First-principles data

Formula & System & Functional & Remark & Excess energy of the P↑ state over the P↓ state [J/m2] \\
\hline
shorted SrRuO3(001)/PbTiO3(001)/SrRuO3(001) MFM stack (tetragonal P4mm ferroelectric, RuO2 electrode termination) & t = 17 cation planes, PbO termination, cubic SrRuO3 perovskite electrodes at the film's in-plane lattice constant, abrupt monodomain slab, complete Ca substitution of the film's top terminal cation plane & spin-polarized r2SCAN+rVV10 on geometries relaxed without spin & not checked against measurements & -0.05 \\
shorted MIM capacitor with a wurtzite Al0.67Sc0.33N(0001) dielectric and Mo(110) electrodes & 8 cation planes thick, ordered alloy with zigzag chains of the rarer cation, bcc Mo strained to fit the film, abrupt single-domain model, with Pt in place of the metal of the electrode's first plane at its top interface & PBEsol with a finer k-mesh on r2SCAN+rVV10 geometries & not checked against measurements; an electrode reconstructed & -1.45 \\
shorted capacitor of wurtzite Al0.67Sc0.33N (0001) on Pt(111) and under Zr-ended ZrN(111) & 8 cation planes thick, ordered alloy with zigzag chains of the rarer cation, fcc Pt and rock-salt ZrN strained to fit the film, abrupt single-domain model & LDA on r2SCAN+rVV10 geometries & not checked against measurements & 1.89 \\
tetragonal P4mm PbZr0.5Ti0.5O3(001) ferroelectric capacitor with Cr(001) electrodes under short-circuit boundary conditions & 16 cation planes thick, ending in (Zr,Ti)O2 below and PbO above, ordered alloy, bcc Cr strained to fit the film, abrupt single-domain model & PBEsol on r2SCAN+rVV10 geometries & not checked against measurements; an energy is sensitive to spin & 0.30 \\
a shorted capacitor of polar (Pca21) HfO2 (001) between Mo(110) electrodes & 8 cation planes thick, bcc Mo strained to fit the film, abrupt single-domain model, polarization counted from cubic fluorite, with 1 O added for each outermost cation at its top interface & PBEsol with a finer k-mesh on r2SCAN+rVV10 geometries & not checked against measurements; an energy is sensitive to the k-mesh & -0.33 \\